DFT results

formula & system & theory & remark & ω_harm [cm^-1] \\
\hline
zircon-type HfSiO₄ & defect pair of an Y atom occupying a Hf lattice site and a P atom occupying a Si lattice site (Y_Hf–P_Si), charge 0, C2v symmetry, local vibrational mode: the only one & HSE06 at r²SCAN's lattice & its lab check passed, but had no case like this; may lie within the host's longitudinal optical band & 1147 \\